Simulation summary

Q: What does ωB97M-V//ωB97X-D3(BJ) give for the dissociation of CoOI₂⁻ into CoOI and I⁻ in the gas phase (remark: not checked against measurements)?
A: The dissociation energy at 0 K is 2.30 eV.

Q: What does DFT (PBEsol) give for the Σ25 (430)[001] symmetric tilt grain boundary in rock-salt ZrN (remark: not checked against measurements; may depend on the cell's size)?
A: The work of separation is 2.81 J/m².

Task: estimate the r2SCAN+rVV10 result for the coherent interface of Al(111) with Ti-terminated TiN(111) (coincidence-site match of 1:1 surface cells, θ = 0°, TiN strain -5.6%, -5.6%) (remark: the same calculation in r2SCAN missed its lab check; an idealized interface; the partner is strained, as a thick film wouldn't be).
Answer: work of adhesion 4.59 J/m²

Task: estimate the PBE0-D3(BJ) on r2SCAN+rVV10 geometries result for the reaction Si-C + CH3OH → Si-OCH3 + H-C of one molecule with one Si-C bond in hydrogenated amorphous silicon carbonitride (SiCN:H) with 39% H (modelled as Si36N22C28H54) (at one 1.87 Å bond picked as typical, with the attacked Si bonded to 1 N and 3 C, and the leaving C to 2 H and 2 Si at angles of 105°, 113° and 117° to the bond) (remark: barely checked against measurements; the glass is a bond-switching model; probably about 0.2 eV too low, to judge by coupled cluster on molecules).
Answer: transition-state energy (relative to the free gas and the empty glass) 2.39 eV and activation barrier (from the molecule's lowest state beside the bond) 2.89 eV

Q: What does LDA + Landauer transport give for the Σ3 (112) twin boundary in B20 CoSi (remark: the same calculation in r2SCAN missed its lab check on pure metals' clean boundaries; sensitive to the cell, as the crystal has few channels; its magnetic state is unsure)?
A: The specific resistance is 19.9 fΩ m², the mean electron reflection probability is 61.2 % and the Landauer conductance per area is 0.03069 ×10¹⁵ S/m².

Q: What does r2SCAN meta-GGA give for amorphous ZrSiO₄ with one added Li atom (ε_F = E_g/2, referenced to the VBM) (remark: not checked against measurements; a learned potential made the glass)?
A: The most stable charge state is 1 e.

Q: What does PBEsol on r2SCAN+rVV10 geometries give for TiO₂ (anatase, 8 f.u. cell, 2 Ge in place of Ti) (single SQS, zero stress, space group C2/m, ideal anatase axes with a ≤ b) (remark: not checked against measurements)?
A: The mean Born effective charge of Ti along a is 6.02 e, the mean Born effective charge of Ti along b is 6.08 e, the mean Born effective charge of Ti along c is 5.45 e, the mean Born effective charge of Ge along a is 4.94 e, the mean Born effective charge of Ge along b is 4.97 e and the mean Born effective charge of Ge along c is 4.65 e.

Task: estimate the ωB97M-V//ωB97X-D3(BJ) result for the dissociation of AsO₂Br⁻ into AsOBr and O⁻ in the gas phase (remark: not checked against measurements).
Answer: dissociation energy at 0 K 4.34 eV